First-principles data

Calculations on rhombohedral cesium dibromoiodide [R-3m] with AM05 (remark: without LO-TO splitting) yield a top zone-centre optical mode of 171 cm⁻¹.
With MACE-MPA-0 (machine-learned potential), we obtain for rhombohedral niobium manganese germanide Nb2Mn3Ge [R-3m] a bulk elastic modulus of 170 GPa.
Calculations on trigonal tantalum zirconium tungsten carbide Ta2ZrWC2 [P3m1] (on the lattice of Ta2NbWC2) with HISS yield a mean density of states in a window of roughly ±0.2 eV centred on EF of 0.127 states/eV per atom.
Calculations on tetragonal dimanganese arsenide [P4/nmm] with TASK yield a total magnetic moment per atom of 2.7 μB/atom.